Pb2C in Imm2, #44, external pressure of 4 GPa
functional: PBEsol
DOS within ~0.2 eV of E_F: 0.336 states/eV per atom

SbBP2 in P-3m1, #164
functional: rev-vdW-DF2
DOS within ~0.2 eV of E_F: 0.274 states/eV per atom